Task: estimate the r2SCAN result for TcCuAl2 in Fm-3m.
Answer: crystallographic density Dx 6.74 g/cc, formation energy ΔEcp relative to the most competing phases 124 meV atom⁻¹, energy of cohesion 4.64 eV per atom and total DOS at the Fermi energy 0.52 per eV per atom

Task: estimate the r2SCAN result for IrCu3 in Pnma.
Answer: crystallographic density Dx 12.87 g/cc, formation energy ΔEcp relative to the most competing phases 32 meV atom⁻¹, energy of cohesion 4.67 eV per atom and total DOS at the Fermi energy 0.41 per eV per atom

Task: estimate the r2SCAN+D4 result for Li2V4O11 in C2/m.
Answer: crystallographic density Dx 3.47 g/cc and formation energy ΔEcp relative to the most competing phases 33 meV atom⁻¹

Task: estimate the r2SCAN result for Sc3ZrCu2 in P4/mmm.
Answer: crystallographic density Dx 5.08 g/cc, formation energy ΔEcp relative to the most competing phases 31 meV atom⁻¹, energy of cohesion 4.42 eV per atom and total DOS at the Fermi energy 0.78 per eV per atom

Task: estimate the r2SCAN result for YPtIn in P-62m.
Answer: crystallographic density Dx 10.18 g/cc, formation energy ΔEcp relative to the most competing phases -72 meV atom⁻¹, energy of cohesion 5.19 eV per atom and total DOS at the Fermi energy 0.81 per eV per atom

Task: estimate the r2SCAN result for Mg7Pt2Au2 in Imm2.
Answer: crystallographic density Dx 7.93 g/cc, formation energy ΔEcp relative to the most competing phases 14 meV atom⁻¹, energy of cohesion 3.39 eV per atom and total DOS at the Fermi energy 0.30 per eV per atom

Q: What does r2SCAN give for Nb2O5 in Cmmm?
A: The crystallographic density Dx is 4.56 g/cc, the formation energy ΔEcp relative to the most competing phases is 29 meV atom⁻¹ and the energy of cohesion is 6.73 eV per atom.
When Nb2O5 (phase not stated) is measured, the density is 4.5 g/cm³ and the cohesive energy is 6.85 eV per atom (atomization enthalpy at 298 K, from measured heats, thermochemical cycle).

Task: estimate the r2SCAN+rVV10 result for La2SbN in P4/nmm.
Answer: crystallographic density Dx 6.40 g/cc, formation energy ΔEcp relative to the most competing phases -39 meV atom⁻¹ and energy of cohesion 5.62 eV per atom